Calculated properties

Q: What does DFT (r2SCAN) give for H_i near the SiO2/Si0.75Ge0.25(110) interface, Si0.75Ge0.25 strained to Si (5.2 Å deep in the amorphous SiO2 measured from interface #2, number of bonds: 1 to O for charge +1 e, 1 to Si for charge -1 e) (remark: one site in one model; one charge is only metastable; its depth differs with its charge; the same calculation in HSE06 missed its lab check)?
A: The energy of the +1/0 transition level relative to the valence-band edge of Si0.75Ge0.25 is 1.32 eV and the energy of the +1/-1 transition level relative to the valence-band edge of Si0.75Ge0.25 is 0.70 eV.